Calculated properties

ZnBe3Te4 (P-43m)
functional: r2SCAN meta-GGA
ε_elec from r2SCAN: 7.13

Na2CdSiO4 (Pc)
functional: HISS
computed HISS band gap: 5.09 eV
computed HISS minimum direct gap minus fundamental gap: 0.09 eV

Sr15NiGe16O48 (Imm2)
functional: r2SCANh
mean atomic volume: 11 A^3/atom

FeIr4 (I4/m), (121)-oriented surface
functional: RPBE
RPBE ΔE_ads(*O): 0.53 eV
RPBE ΔE_ads(*C): 1.50 eV
carbon adsorption energy minus oxygen adsorption energy calculated with the RPBE functional: 0.97 eV

Zr2N2Se (P63/mmc)
functional: HSE06 hybrid DFT
formation energy per atom: -1.8 eV atom⁻¹

K3CuS2 (R-3c)
functional: an optimally tuned hybrid (PBE-based)
tuned fraction of short-range exact exchange: 33.0 %
spread of the Wannier function used for tuning: 5.12 Å²

MnPd2Cd (I4/mmm)
functional: r2SCAN meta-GGA
magnetic moment per atom: 0.0 Bohr magnetons per atom

Pr2Te4O11 (C2/c), (001)-oriented surface
functional: HSE06, as a correction to r2SCAN
remark: 4f levels left out
EA (HSE06): 1.51 eV
IP_HSE06: 6.27 eV

Li2InAlTe4 (I-4)
functional: HSE06+D3
magnetic moment per atom: 0.0 Bohr magnetons per atom

H-phase Ti2CS
functional: r2SCAN meta-GGA
formation energy per atom: -1.4 eV atom⁻¹

Sc3Bi2S (Immm)
functional: DFT (PBEsol)
mean atomic volume: 23 A^3/atom

Cu2ZnGeTe2S2 (P1), (101)-oriented surface
functional: r2SCAN meta-GGA
surface formation energy: 0.5 J/m^2

Lu2CCl2 (R-3m)
functional: HSE06+D3
computed direct gap E_g^dir: 1.84 eV
computed E_g (with SOC): 1.68 eV
density: 7.30 g/cm^3
signed distance to the hull of all other phases (positive above): -49 meV/atom

Ni2InSbO6 (R3)
functional: r2SCAN+U
formation energy per atom: -1.6 eV atom⁻¹

Pt2AgH2 (I4/mmm), (001)-oriented surface
functional: RPBE
remark: on (001), nearest to Pt
E_a(H2(g) dissociative adsorption, RPBE): 0.47 eV
RPBE transition-state energy for H2 dissociation: 0.47 eV
RPBE energy of H2 fragments coadsorbed on neighboring sites: -0.66 eV

NbAl31Bi16Sb16 (C2)
functional: r2SCAN+rVV10
remark: the magnetic order is undecided
magnetic moment per atom: 0.0 Bohr magnetons per atom